We ran r2SCAN + Boltzmann transport with a constant relaxation time on ZrNiSb (zirconium nickel antimonide) in Pnma (r2SCAN-optimized geometry with lattice parameters b < a < c) (remark: this method missed its lab check on Hall coefficients for a constant mean free path) and found that its ordinary RH at 295 K (H ∥ a, low-field limit, negative if electron-like) is 6.79 ×10⁻¹⁰ m³/C, its ordinary low-field Hall coefficient RH for B ∥ b at 295 K (negative for electrons) is 2.93 ×10⁻¹⁰ m³/C, its ordinary weak-field Hall coefficient at 295 K with the field along the c axis (negative for electron-like carriers) is 4.17 ×10⁻¹⁰ m³/C and its directional mean of the ordinary Hall coefficient for ωcτ ≪ 1 at 295 K (RH < 0 for electrons) is 4.62 ×10⁻¹⁰ m³/C. When the La-Mg-Ni compound LaMg2Ni in Cmcm (DFT-r2SCAN optimised structure, a0 < c0 < b0) is calculated with r2SCAN + spin-orbit coupling + Boltzmann transport with a constant relaxation time (remark: the same calculation in r2SCAN missed its lab check on Hall coefficients for a constant mean free path; a component's sign depends on the scattering that is assumed; so anisotropic that a polycrystal's value can lie far from the mean), the ordinary RH at 295 K (H ∥ a, low-field limit, negative if electron-like) is 8.44 ×10⁻¹⁰ m³/C, the ordinary low-field Hall coefficient RH for B ∥ b at 295 K (negative for electrons) is -1.90 ×10⁻¹⁰ m³/C, the ordinary weak-field Hall coefficient at 295 K with the field along the c axis (negative for electron-like carriers) is -6.81 ×10⁻¹⁰ m³/C and the directional mean of the ordinary Hall coefficient for ωcτ ≪ 1 at 295 K (RH < 0 for electrons) is -0.090 ×10⁻¹⁰ m³/C. When skutterudite-type NiP3 (relaxed using the r2SCAN functional) is calculated with PBEsol + Boltzmann transport with a constant relaxation time (remark: the same calculation in r2SCAN missed its lab check on Hall coefficients for a constant mean free path), the normal Hall coefficient at 295 K (low field, negative for n-type conduction) is 0.801 ×10⁻¹⁰ m³/C. When alpha-Ti3SiC2 (relaxed using the r2SCAN functional) is calculated with LAK + Boltzmann transport with a constant mean free path (remark: the same calculation in r2SCAN missed its lab check), the ordinary RH at 295 K (H ∥ a, low-field limit, negative if electron-like) is -3.09 ×10⁻¹⁰ m³/C, the ordinary weak-field Hall coefficient at 295 K with the field along the c axis (negative for electron-like carriers) is 1.73 ×10⁻¹⁰ m³/C and the directional mean of the ordinary Hall coefficient for ωcτ ≪ 1 at 295 K (RH < 0 for electrons) is -1.48 ×10⁻¹⁰ m³/C. When palladosilicide (Pd2Si) (relaxed using the r2SCAN functional) is calculated with PBEsol + Boltzmann transport with a constant relaxation time (remark: the same calculation in r2SCAN missed its lab check on Hall coefficients for a constant mean free path; the mean Hall coefficient's sign depends on the scattering that is assumed), the ordinary RH at 295 K (H ∥ a, low-field limit, negative if electron-like) is 2.23 ×10⁻¹⁰ m³/C, the ordinary weak-field Hall coefficient at 295 K with the field along the c axis (negative for electron-like carriers) is -7.28 ×10⁻¹⁰ m³/C and the directional mean of the ordinary Hall coefficient for ωcτ ≪ 1 at 295 K (RH < 0 for electrons) is -0.938 ×10⁻¹⁰ m³/C. We ran r2SCAN + spin-orbit coupling + Boltzmann transport with a constant relaxation time on rutile NbO2 (relaxed using the r2SCAN functional) (remark: the same calculation in r2SCAN missed its lab check on Hall coefficients for a constant mean free path; the lattice has imaginary phonons at 295 K in one or more functionals; so anisotropic that a polycrystal's value can lie far from the mean) and found that its ordinary RH at 295 K (H ∥ a, low-field limit, negative if electron-like) is -1.61 ×10⁻¹⁰ m³/C, its ordinary weak-field Hall coefficient at 295 K with the field along the c axis (negative for electron-like carriers) is -2.16 ×10⁻¹⁰ m³/C and its directional mean of the ordinary Hall coefficient for ωcτ ≪ 1 at 295 K (RH < 0 for electrons) is -1.79 ×10⁻¹⁰ m³/C. When CsCu4S3 (cesium copper sulfide) in P4/mmm (relaxed using the r2SCAN functional) is calculated with PBEsol + Boltzmann transport with a constant mean free path (remark: the same calculation in r2SCAN missed its lab check; so anisotropic that a polycrystal's value can lie far from the mean), the ordinary RH at 295 K (H ∥ a, low-field limit, negative if electron-like) is 5.81 ×10⁻¹⁰ m³/C, the ordinary weak-field Hall coefficient at 295 K with the field along the c axis (negative for electron-like carriers) is 7.54 ×10⁻¹⁰ m³/C and the directional mean of the ordinary Hall coefficient for ωcτ ≪ 1 at 295 K (RH < 0 for electrons) is 6.38 ×10⁻¹⁰ m³/C. When the La-Ir-In compound LaIrIn2 in Cmcm (DFT-r2SCAN optimised structure, a0 < c0 < b0) is calculated with r2SCAN + Boltzmann transport with a constant mean free path (remark: this method missed its lab check; the mean Hall coefficient's sign depends on the scattering that is assumed), the ordinary RH at 295 K (H ∥ a, low-field limit, negative if electron-like) is -5.91 ×10⁻¹⁰ m³/C, the ordinary low-field Hall coefficient RH for B ∥ b at 295 K (negative for electrons) is 1.17 ×10⁻¹⁰ m³/C, the ordinary weak-field Hall coefficient at 295 K with the field along the c axis (negative for electron-like carriers) is -2.00 ×10⁻¹⁰ m³/C and the directional mean of the ordinary Hall coefficient for ωcτ ≪ 1 at 295 K (RH < 0 for electrons) is -2.25 ×10⁻¹⁰ m³/C.